Calculated properties

## bare Si(100), with buckled dimers (p(2×2)), one impact of a neutral 15 eV Ar atom, incident along the normal, on a line that passes 1.79 Å from Si at the top and 0.84 Å from Si 1.4 Å below the top, slab at 0 K
RPBE on r2SCAN geometries results
remark: not checked against measurements; one trajectory, not a mean; too near zero to tell its sign
residual energy change ΔE (relaxed slab and departed species at rest minus unperturbed slab and free projectile): 0.39 eV

## adsorbate-free Cu(111), one impact of a neutral 50 eV Ar atom, normal incidence, aim line 1.39 Å off one topmost Cu and 1.43 Å off a second topmost Cu, 0 K
r2SCAN+rVV10 on r2SCAN geometries results
remark: not checked against measurements; a longer run might end differently; one trajectory, not a mean
residual energy change ΔE (relaxed slab and departed species at rest minus unperturbed slab and free projectile): 2.17 eV

## hydroxylated m-HfO2 (-111) bearing 2.3 on-top and 2.3 bridge-bonded OH/nm², after replacement of OH by F at 4.6/nm², one impact of a neutral 25 eV Ar atom, normal incidence, impact parameter 1.81 Å to O (0.2 Å below the top) and 0.91 Å to another O (1.0 Å below the top), slab at 0 K
RPBE on r2SCAN geometries results
remark: not checked against measurements; one trajectory, not a mean; too near zero to tell its sign
residual energy change ΔE (relaxed slab and departed species at rest minus unperturbed slab and free projectile): 0.00 eV

## bare TiN(100), one impact of a neutral 50 eV Ar atom, incident along the normal, aimed at a point 0.1 Å from the highest Ti atom, on a line that passes 0.10 Å from Ti 0.2 Å below the top and 0.10 Å from N 2.2 Å below the top, slab at 0 K
r2SCAN+rVV10 on r2SCAN geometries results
remark: not checked against measurements; one trajectory, not a mean
residual energy change ΔE (relaxed slab and departed species at rest minus unperturbed slab and free projectile): 11.99 eV

## F- and NH-containing amorphous Si3N4 after atomic rearrangement, one impact of a neutral 25 eV Br atom, incident along the surface normal, aim point 0.1 Å from the topmost Si, trajectory 0.69 Å from F (0.6 Å above the top) and 0.10 Å from Si (0.8 Å below the top), T = 0 K
RPBE on r2SCAN geometries results
remark: not checked against measurements; one trajectory, not a mean; a learned potential made the glass
net energy change after the Br impact: relaxed slab with the Br plus whatever left it at rest, minus pristine slab plus free Br: 4.51 eV

## Cl-covered GaN(0001), θ = 0.75 per top Ga atom, one impact of a neutral 25 eV Kr atom, perpendicular incidence, path 1.42 Å from Cl lying 1.8 Å above the top and 0.16 Å from Ga lying 0.1 Å below the top, slab temperature 0 K
PBEsol on r2SCAN geometries results
remark: not checked against measurements; one trajectory, not a mean; too near zero to tell its sign
residual energy change ΔE (relaxed slab and departed species at rest minus unperturbed slab and free projectile): 0.04 eV

## clean Si0.5Ge0.5(100) with the p(2×2) buckled-dimer reconstruction, one impact of a neutral 15 eV Ar atom, incident along the normal, aimed at a point 0.1 Å from the highest Si atom, on a line that passes 0.10 Å from Si 0.9 Å below the top and 1.97 Å from Ge 3.1 Å below the top, slab at 0 K
PBEsol on r2SCAN geometries results
remark: not checked against measurements; not converged with the k-mesh; one trajectory, not a mean
residual energy change ΔE (relaxed slab and departed species at rest minus unperturbed slab and free projectile): 1.63 eV